Simulation summary

1. TiN(100) surface without adsorbates, recoil ejection of Ti from the surface, 0.71 nm² slab at 0 K, Ti launched along the outward normal from 0.16 Å below the top atom, 5 bonds to substrate N: r2SCAN molecular dynamics (remark: not checked against measurements; the free atom's calculated spin isn't the real one's; from the kinematics of one elastic head-on hit from behind, so not a sputtering threshold) minimum He projectile energy E$_{min}$ for the threshold recoil 31.7 eV, minimum Ne projectile energy E$_{min}$ for the threshold recoil 10.8 eV, minimum Ar projectile energy E$_{min}$ for the threshold recoil 9.10 eV, minimum Kr projectile energy E$_{min}$ for the threshold recoil 9.75 eV, minimum Xe projectile energy E$_{min}$ for the threshold recoil 11.5 eV, electron energy E$_e$ required to produce the threshold recoil in a head-on elastic collision 169 keV
2. Si(111) with singly terminated top-layer atoms (7.8 per nm² carrying F instead of H, any others keeping H), recoil ejection of F from the surface, outward normal impulse on an outermost fluorine atom bound to 1 surface silicon atom, 1.15 nm² simulation cell at 0 K: r2SCAN molecular dynamics (remark: this method missed its lab check on differences between elements' cohesive energies; from the kinematics of one elastic head-on hit from behind, so not a sputtering threshold) minimum He projectile energy E$_{min}$ for the threshold recoil 11.6 eV, minimum Ne projectile energy E$_{min}$ for the threshold recoil 6.68 eV, minimum Ar projectile energy E$_{min}$ for the threshold recoil 7.63 eV, minimum Kr projectile energy E$_{min}$ for the threshold recoil 11.1 eV, minimum Xe projectile energy E$_{min}$ for the threshold recoil 15.1 eV, electron energy E$_e$ required to produce the threshold recoil in a head-on elastic collision 54.8 keV
3. α-cristobalite SiO2(101) with 4.9 single silanols per nm², recoil ejection of O from the surface, kick along the outward normal to the O atom, which has 2 O-Si bonds to the surface and lies 1.50 Å below the highest atom, 1.63 nm² cell at 0 K: r2SCAN molecular dynamics (remark: not checked against measurements; from the kinematics of one elastic head-on hit from behind, so not a sputtering threshold) minimum He projectile energy E$_{min}$ for the threshold recoil 18.5 eV, minimum Ne projectile energy E$_{min}$ for the threshold recoil 12.0 eV, minimum Ar projectile energy E$_{min}$ for the threshold recoil 14.5 eV, minimum Kr projectile energy E$_{min}$ for the threshold recoil 22.0 eV, minimum Xe projectile energy E$_{min}$ for the threshold recoil 30.6 eV, electron energy E$_e$ required to produce the threshold recoil in a head-on elastic collision 80.2 keV
4. Si$_{0.5}$Ge$_{0.5}$(100)-(2×1):Cl surface with one Cl bonded to each dimer atom, recoil ejection of Cl from the surface, kick 50° from the outward normal at a random open azimuth to the Cl atom, which has 1 Cl-Ge bond to the surface and is outermost, 1.22 nm² cell at 0 K: r2SCAN molecular dynamics (remark: not checked against measurements; from the kinematics of one elastic head-on hit from behind, so not a sputtering threshold) minimum He projectile energy E$_{min}$ for the threshold recoil 13.9 eV, minimum Ne projectile energy E$_{min}$ for the threshold recoil 5.50 eV, minimum Ar projectile energy E$_{min}$ for the threshold recoil 5.10 eV, minimum Kr projectile energy E$_{min}$ for the threshold recoil 6.08 eV, minimum Xe projectile energy E$_{min}$ for the threshold recoil 7.59 eV, electron energy E$_e$ required to produce the threshold recoil in a head-on elastic collision 76.4 keV
5. initially bare Cu(111), then modified (added Br: 4.6 per nm²), recoil ejection of Br from the surface, kick along the outward normal to the Br atom, which has 3 Br-Cu bonds to the surface and lies 0.01 Å below the highest atom, 0.66 nm² cell at 0 K: r2SCAN molecular dynamics (remark: this method missed its lab check on differences between elements' cohesive energies; from the kinematics of one elastic head-on hit from behind, so not a sputtering threshold) minimum He projectile energy E$_{min}$ for the threshold recoil 19.0 eV, minimum Ne projectile energy E$_{min}$ for the threshold recoil 5.36 eV, minimum Ar projectile energy E$_{min}$ for the threshold recoil 3.88 eV, minimum Kr projectile energy E$_{min}$ for the threshold recoil 3.45 eV, minimum Xe projectile energy E$_{min}$ for the threshold recoil 3.67 eV, electron energy E$_e$ required to produce the threshold recoil in a head-on elastic collision 113 keV